DFT results

Crystal, Symmetry, System, Method, Remark, Result
monoclinic SrAl2GeO6, C2/c, antimony substituting for germanium (Sb_Ge), r2SCAN with HSE06 band edges, -, transition level ε(0/1+) measured from the VBM 2.82 eV; transition level ε(0/1+) measured down from the CBM 2.80 eV; transition level ε(1−/0) measured from the VBM 3.45 eV; transition level ε(1−/0) measured down from the CBM 2.17 eV
monoclinic CaCdSn2Se4, P2/m, "tin vacancy (V_Sn), 1f position, fractional coordinates 0, 0.5, 0.5", r2SCAN+rVV10 with HSE06 band edges, "Its formation energy is below zero at every Fermi level, so either the crystal takes up this defect in bulk, or a competing phase that would limit it isn't listed", transition level ε(1−/0) measured from the VBM 0.00 eV; transition level ε(1−/0) measured down from the CBM 0.27 eV; transition level ε(2−/1−) measured from the VBM 0.00 eV; transition level ε(2−/1−) measured down from the CBM 0.27 eV
monoclinic diantimony tritelluride, C2/m, "zirconium substituting for antimony (Zr_Sb), atomic position 4i: 0.24, 0, 0.68", hybrid DFT (HSE06), -, transition level ε(0/1+) measured from the VBM 0.52 eV; transition level ε(0/1+) measured down from the CBM 0.00 eV
α-quartz silicon(IV) oxide, -, tin–germanium complex (Sn_Si–Ge_Si), hybrid DFT (HSE06), -, transition level ε(1−/0) measured from the VBM 6.08 eV; transition level ε(1−/0) measured down from the CBM 1.70 eV